Calculated properties

- 4H-SiC, Fe-for-Si substitution (Fe<sub>Si</sub>), 4H polytype, Si(h) site, q = +1, 1 unpaired electron, no phonon-carrier scattering, directionally averaged: r²SCAN + T-matrix and Boltzmann transport (remark: this method missed its lab check on dopants that give free carriers; the defect's scattering is probably a little low; leaves out scattering by the defect's spin or reorientation) lattice thermal conductivity at 300 K for a defect concentration of 1 × 10¹⁷ cm⁻³ 428 W/(m K), phonon heat conductivity for 1 × 10¹⁸ defects per cubic centimetre at 300 K 421 W/(m K), lattice thermal conductivity (LTC) with 1 × 10^19 defects/cm^3 at T = 300 K 371 W/(m K), lattice thermal conductivity at 300 K for a defect concentration of 1 × 10²⁰ cm⁻³ 234 W/(m K), phonon heat conductivity for 1 × 10²¹ defects per cubic centimeter at 300 K 110 W/(m K)
- [Co(C<sub>4</sub>H<sub>13</sub>N<sub>3</sub>)(H<sub>2</sub>O)<sub>3</sub>]²⁺ in aqueous solution, octahedral, quartet, ligand bound by 3 amine N; ligand, in any protonation state: diethylenetriamine: ωB97M-V/SMD//B3LYP-D4 with no outer waters lowest Wiberg bond order from Co to the ligand's amine N 0.20, highest Wiberg bond order from Co to the ligand's amine N 0.22, WBI_min(Co–OH2) 0.13, highest Wiberg bond index (WBI) between Co and a coordinated water molecule 0.15
- amorphous Al2O3 with 7.2 OH per nm², reaction O-[C2H5]* + MoO2Cl2 → O-MoOCl2(O[C2H5])* at a full inhibitor layer of iodoethane (bound by EtI + H* → C2H5* + HI; 4.5 per nm²), less one molecule per cell,, 1.11 nm² cell: optB88-vdW//r²SCAN+rVV10 (remark: not checked against measurements; one patch of a glass that a learned potential made; the slab has a lower form) apparent activation energy relative to the separated reactants 1.33 eV, activation energy from the adsorbed state 2.40 eV, reaction energy from the separated reactants to the adsorbed products -0.85 eV
- surface reaction Ta(NH<sub>2</sub>)Br<sub>5</sub>(a) → Ta(NH<sub>2</sub>)Br<sub>4</sub>(a) + Br(a) on the N termination of ε-TaN(10-11): harmonic transition-state theory on r²SCAN+rVV10//rev-vdW-DF2 (remark: the same calculation in rev-vdW-DF2 missed its lab check on barriers; no saddle, as the path falls straight to the products; a reactant or product has no intact minimum; further bonds break past the saddle) log₁₀ of the forward rate constant k<sub>f</sub> (s⁻¹) at 200 °C 12.2, log₁₀ of the forward rate constant k<sub>f</sub> (s⁻¹) at 300 °C 12.2, log₁₀ of the forward rate constant k<sub>f</sub> (s⁻¹) at 400 °C 12.2
- wurtzite AlN (space group P6<sub>3</sub>mc), Mg interstitial (Mg<sub>i</sub>), N<sub>defect</sub> = 1e20 cm^-3, charge state +2, free-carrier scattering omitted: HSE06 (partly with r²SCAN force constants) + T-matrix and Boltzmann transport (remark: the same calculation in r2SCAN missed its lab check on dopants that give free carriers; the defect's scattering is probably a little low) mode-averaged phonon-defect scattering rate at ν = 2 THz 0.32 ns⁻¹, mode-averaged phonon-defect scattering rate at ν = 3 THz 1.9 ns⁻¹, mode-averaged phonon-defect scattering rate at ν = 4 THz 6.9 ns⁻¹, mode-averaged phonon-defect scattering rate at ν = 6 THz 130 ns⁻¹, mode-averaged phonon-defect scattering rate at ν = 8 THz 140 ns⁻¹, mode-averaged phonon-defect scattering rate at ν = 12 THz 200 ns⁻¹
- RhSi (space group P2<sub>1</sub>/c), crystal structure from r²SCAN, cell edges a, b, c in order of increasing length: r2SCAN meta-GGA ρ·λ (constant-MFP model, with ρ taken as 3/Tr σ) 97.8 ×10⁻¹⁶ Ω m²
- gaseous SiMe3(NHtBu): PBE0-D3(BJ) Si-L bond length (L bound through C) 1.879 Å, Si-L bond length (L bound through N) 1.730 Å, intrinsic atomic orbital (IAO) charge of the central Si atom 1.28 e, Bader charge of the central Si atom 2.94 e
- gas-phase dissociative ionization e⁻ + AlHEt → AlH⁺ + C2H5 + 2 e⁻: r²SCAN-D4//ωB97X-D3(BJ) (remark: not checked against measurements) reaction threshold energy from thermochemistry at 0 K 9.84 eV
- 2H-MoS<sub>2</sub> (space group P6<sub>3</sub>/mmc), H–P complex (H<sub>i</sub>–P<sub>S</sub>), polytype 2H, measured unit-cell dimensions, charge q = 0: r2SCAN meta-GGA (remark: such values missed their lab check, which had only other elements) initial-state Mo 3d BE shift vs. pristine bulk (one atom, 2.8 Å from defect center) -0.23 eV, mean initial-state Mo 3d binding energy shift of 2 atoms at 2.9 Å from the defect centre, relative to the pristine crystal -0.23 eV, mean initial-state S 2p binding energy shift of 3 atoms at 3.1 Å from the defect centre, relative to the pristine crystal 0.06 eV, mean initial-state S 2p binding energy shift of 6 atoms at 3.2 Å from the defect centre, relative to the pristine crystal 0.00 eV, initial-state S 2p BE shift vs. pristine bulk (one atom, 3.7 Å from defect center) -0.03 eV, initial-state Mo 3d BE shift vs. pristine bulk (one atom, 4.1 Å from defect center) 0.04 eV
- amorphous SiO2 with 4.1 OH per nm², reaction O-H* + RuO4 → O-RuO3(OH)* at a full inhibitor layer of trimethoxy(phenyl)silane (bound by SiPh(OMe)3 + H* → SiC8H11O2* + CH4O; 2.1 per nm²), 1.45 nm² cell: HSE06-D3(BJ)//r²SCAN+rVV10 (remark: not checked against measurements; its electronic state is in doubt; one patch of a glass that a learned potential made; the slab has a lower form) reaction energy from the separated reactants to the adsorbed products 0.90 eV
- cleavage of hydrogen from surface-bound CH<sub>3</sub>C(CH<sub>2</sub>)N, with CH<sub>3</sub>C(CH)N and H both staying adsorbed, on Mo<sub>3</sub>Si(110) terminated by silicon: r²SCAN+rVV10//rev-vdW-DF2 (remark: not checked against measurements) energy of reaction with all species adsorbed separately 0.07 eV
- amorphous Si3N4 with 4.3 NH2 and 4.3 NH per nm², reaction N-H* + Hf(NMe2)4 → N-Hf(NMe2)3* + HNMe2 (Hf(NMe2)4 = tetrakis(dimethylamido)hafnium) at a full inhibitor layer of HCOOH (bound by HCOOH + NH2* → CHO2* + NH3; 4.3 per nm²), 1.16 nm² cell: rev-vdW-DF2//r²SCAN+rVV10 (remark: not checked against measurements; its edge-sharing tetrahedra may be unusually reactive; one patch of a glass that a learned potential made; the separated products may be too high; the slab has a lower form) reaction energy from the separated reactants to the separated products -0.76 eV
- monoclinic HfO<sub>2</sub>(-111) with hydroxyl coverages of 2.3 OH/nm² (terminal) and 2.3 OH/nm² (bridging), reaction O-H* + SiMe2(NMe2)2 → O-SiMe2(NMe2)* + HNMe2 (first ligand exchange), 1.31 nm² surface cell: rev-vdW-DF2//r²SCAN+rVV10 (remark: r2SCAN+rVV10 missed its lab check on barriers; a higher saddle may lie on the way; a lower path may exist; other bonds change too; the barrier may be largely the molecule's release from another site) reverse barrier from the adsorbed products 1.18 eV
- isolated neutral Ni–As diatomic system, lowest-energy state found, with respect to the isolated atoms: scalar-relativistic r²SCAN (remark: not checked against measurements) potential energy of interaction with the atoms 0.6 Å apart 807.0 eV, potential energy of interaction with the atoms 0.7 Å apart 467.7 eV, potential energy of interaction with the atoms 0.8 Å apart 277.0 eV, potential energy of interaction with the atoms 0.9 Å apart 164.2 eV, potential energy of interaction with the atoms 1 Å apart 96.10 eV, potential energy of interaction with the atoms 1.1 Å apart 56.84 eV
- CH3CH2C adsorbed on Al-terminated γ-TiAl(110): rev-vdW-DF2 (remark: this method missed its lab check) reaction energy of formation from gaseous CH<sub>4</sub> and gaseous H<sub>2</sub> 2.00 eV
- Sc + Sc system (two neutral atoms in free space), lowest-energy state found, with respect to the isolated atoms: scalar-relativistic LDA (remark: not checked against measurements) potential energy of interaction with the atoms 1.8 Å apart -0.830 eV, potential energy of interaction with the atoms 2 Å apart -1.822 eV, potential energy of interaction with the atoms 2.2 Å apart -2.018 eV
- isolated neutral Br–Sr diatomic system, lowest-energy electronic solution found, interaction potential in units of the bare nucleus–nucleus Coulomb energy: scalar-relativistic r²SCAN (remark: not checked against measurements) screening function at r = 0.7 Å 0.0242, screening function at r = 0.8 Å 0.0172, screening function at r = 0.9 Å 0.0126, screening function at r = 1 Å 0.00943, screening function at r = 1.1 Å 0.00703, screening function at r = 1.2 Å 0.00526
- TiCl<sub>4</sub>* on bixbyite Y<sub>2</sub>O<sub>3</sub>(111) fluorinated with 3.1 bridging F per nm², coverage 0.52 × 10¹⁴ cm⁻², molecular state: r²SCAN+rVV10 (remark: partly dissociated, with a bond stretched by over 18%; a bond of the surface opens) surface deformation energy 5.15 eV, adsorbate contribution to the deformation energy 3.78 eV, adsorbate-surface interaction energy E<sub>int</sub> at the adsorbed geometry -11.77 eV, ΔE<sub>c</sub>,nl on adsorption (nonlocal dispersion term) -0.54 eV, adsorption-induced change in zero-point energy 0.03 eV, highest-frequency harmonic mode of the adsorbate 716 cm⁻¹
- amorphous InGaO_x (In/Ga = 1/1), O atom (bonded to 2 In and 1 Ga; 2.56 Å from the defect) at interstitial H (charge -1; as H on metal; nearest metals In at 1.9 Å, In at 2.0 Å, Ga at 2.6 Å, In at 2.9 Å and Ga at 3.4 Å): r2SCAN meta-GGA (remark: not checked against measurements; a learned potential made the glass; usually not the lowest form at this charge; includes a lasting rearrangement of the glass; without the cell's charged background, about 0.2 eV higher per unit of positive charge; with the core hole its sign may differ) initial-state contribution to the O 1s binding energy shift from the average over O atoms in the defect-free film 0.03 eV, initial-state O 1s core-level binding energy shift relative to the same atom in the defect-free structure -0.11 eV
- unsupported (001) nanosheet comprising 6 cationic layers of orthorhombic Pca21-Hf<sub>0.5</sub>Zr<sub>0.5</sub>O<sub>2</sub>, polar axis c, Hf and Zr in alternate planes, 1×2 cell, with 2 × (OH⁻ added on the positive face and H⁺ added on the negative face), doped with 1 Ti for Hf per 53 Å² cell, dopants in the outermost cation layer at the polarization's negative face: r²SCAN+rVV10 (remark: not checked against measurements) solution energy relative to rutile TiO<sub>2</sub> and monoclinic HfO<sub>2</sub> -0.394 eV per Ti
- CH<sub>2</sub>CH* fragmentation step giving CH<sub>2</sub>* + CH* on an Ni(111) slab: optB88-vdW//rev-vdW-DF2 (remark: the same calculation in rev-vdW-DF2 missed its lab check) intrinsic activation energy of the surface step, from the adsorbed reactant 0.84 eV
- gas-phase dissociative electron attachment e⁻ + Sn(OtBu)4 → Sn(OtBu)3⁻ + OtBu: B2GP-PLYP-D3(BJ)//ωB97X-D3(BJ) (remark: not checked against measurements) reaction threshold energy from thermochemistry at 0 K 0.48 eV
- hydroxylated MgO(111), with 13.1 bridging OH per nm², reaction O-H* + InMe3 → O-InMe2* + CH4 (first ligand exchange), 0.91 nm² supercell: r²SCAN+rVV10 new In-O bond length in the product 2.29 Å
- bare (101) surface of anatase TiO<sub>2</sub>, ordered monolayer of the thiol C12H23F3S (R-SH → RS* + H*, R = 12,12,12-trifluorododecyl, H* on a surface anion), Γ = 2.58 molecules nm⁻², 1/cell: BEEF-vdW on rev-vdW-DF2 geometries (remark: this kind of calculation missed its lab check; such changes were mostly too negative; protons moved, so the layer isn't quite the equation's product) coating-induced vacuum level shift without band bending -0.64 eV